First-principles data

According to r²SCAN, BaPtZn (P63/mmc) has a density of states within about 0.4 eV of the Fermi energy of 0.415 states/eV per atom.
At the SCAN level, orthorhombic Cd<sub>2</sub>MgSTe<sub>2</sub> (No. 71) shows a density of states within about 0.4 eV of the Fermi energy of 0.199 states/eV per atom.
At the r²SCAN level, neutral interstitial boron (B<sub>i</sub>) in orthorhombic Ta<sub>2</sub>ZrC<sub>3</sub> (No. 71) (supercell of 30 atoms) shows a density of states within about 0.4 eV of the Fermi energy of 0.249 states/eV per atom.
At the HSE level, hexagonal AlCoTi (No. 194) shows a density of states within about 0.4 eV of the Fermi energy of 0.193 states/eV per atom.